TASK run on an N vacancy near the interface of Al2O3 on GaN(0001), 1.5 Å into the GaN from interface 1, the Ga face, (0001), of GaN against Al2O3, at a site bonded to 4 Ga (remark: one site in one model; one charge is only metastable; not converged with the cell's size; the same calculation in HSE06 missed its lab check) finished: (-1/-2) charge transition level above the VBM of GaN = 3.80 eV, (-1/-3) charge transition level above the VBM of GaN = 3.80 eV, (-2/-3) charge transition level above the VBM of GaN = 3.79 eV
HISS run on H_i at the SiO2/GaN interface for both polarities of GaN, 3.6 Å into the amorphous SiO2 from interface 2, the N face, (000-1), of GaN against SiO2, bonded to 1 O at charge +1, bonded to 1 Ga at charge -1 (remark: one site in one model; includes a wider rearrangement of the stack; the same calculation in HSE06 missed its lab check) finished: (+1/-1) charge transition level above the VBM of GaN = 3.50 eV
TASK run on N vacancy near the interface of pseudomorphic Al0.25Ga0.75N on GaN(0001), 3.5 Å into the Al0.25Ga0.75N from interface 1, the Ga face, (0001), of GaN against Al0.25Ga0.75N, at a site bonded to 1 Al + 3 Ga (remark: one site in one model; the same calculation in HSE06 missed its lab check) finished: (+3/+1) charge transition level above the VBM of GaN = 0.15 eV, (+1/0) charge transition level above the VBM of GaN = 2.84 eV, (0/-1) charge transition level above the VBM of GaN = 3.01 eV
TASK run on an N vacancy near the interface of Si3N4 on the polar faces of GaN, 3.4 Å into the amorphous Si3N4 from interface 1, the Ga face, (0001), of GaN against Si3N4, at a site bonded to 3 Si (remark: one site in one model; the same calculation in HSE06 missed its lab check) finished: (+1/0) charge transition level above the VBM of GaN = 2.40 eV, (0/-1) charge transition level above the VBM of GaN = 2.88 eV
HSE06 run on Ga3≡N• dangling bond near the Al2SiO5/GaN(0001) interface, 1.2 Å into the GaN from interface 2, the N face, (000-1), of GaN against Al2SiO5 (remark: one site in one model; this method failed its lab check on Si and SiC) finished: (0/-1) charge transition level above the VBM of GaN = 1.37 eV, trap level (0/-1) below E_C of GaN = 1.84 eV, thermodynamic transition level ε(0/-1) relative to the valence band maximum of amorphous Al2SiO5 = 2.32 eV, thermodynamic transition level (0/-1), energy below the conduction band minimum of amorphous Al2SiO5 = 3.39 eV